We ran PW91 on the VTiO₄ (100) surface [P4̄2₁m, #113] (6.8 Å film) and found that its max. atomic spin moment m_s is 1.480 μB.
When In₁₆O₂₃N [P1, #1] is calculated with DFT (PBE), the max. atomic spin moment m_s is 0.874 μB.